rhombohedral zinc tin nitride (ZnSnN2) [R3m, #160], using the ZnGeN2 cell parameters
functional: r2SCAN
lowest optical phonon at the zone centre (negative if imaginary): 60.88 cm⁻¹

tetragonal NiCuAl2 [P4/mmm, #123], -3% (110) biaxial strain
functional: PBE
lowest optical phonon at the zone centre (negative if imaginary): 140.5 cm⁻¹

monoclinic Cd6Se5Te [Cm, #8]
functional: PET-MAD-S 1.6 (machine-learned potential)
lowest optical phonon at the zone centre (negative if imaginary): 25.82 cm⁻¹

cubic LaTiPt2 [Fm-3m, #225]
functional: PBEsol
remark: not the ground state
lowest optical phonon at the zone centre (negative if imaginary): 35.79 cm⁻¹

monoclinic PbSi5Ge6 [C2, #5]
functional: r2SCAN
lowest optical phonon at the zone centre (negative if imaginary): 65.16 cm⁻¹

orthorhombic In2GaAsSb2 [Imm2, #44], +1.2% (010) biaxial strain
functional: PBEsol
lowest optical phonon at the zone centre (negative if imaginary): 40.02 cm⁻¹

tetragonal calcium manganate (CaMnO3) [I4/mcm, #140]
functional: PET-OMat-S (machine-learned potential)
lowest optical phonon at the zone centre (negative if imaginary): -118.1 cm⁻¹

orthorhombic NiAuSn8 [C222, #21]
functional: MACE-MPA-0 (machine-learned potential)
lowest optical phonon at the zone centre (negative if imaginary): 34.15 cm⁻¹

SnSe2, sheet, -1.5% biaxial strain in its plane
functional: PBEsol
lowest optical phonon at the zone centre (negative if imaginary): 111.1 cm⁻¹

rhombohedral lithium indium oxide (LiInO2) [R-3m, #166], uniaxial ε_[0001] = +1.5%, ε⊥ = 0
functional: PBE+D3(BJ)
lowest optical phonon at the zone centre (negative if imaginary): 113.4 cm⁻¹

tetragonal YIn4N5 [I4/m, #87]
functional: PET-OMAD-S (machine-learned potential)
lowest optical phonon at the zone centre (negative if imaginary): 131.5 cm⁻¹

SnGe2C3 [Imm2]
functional: PET-MAD-S 1.6 (machine-learned potential)
lowest optical phonon at the zone centre (negative if imaginary): 155.2 cm⁻¹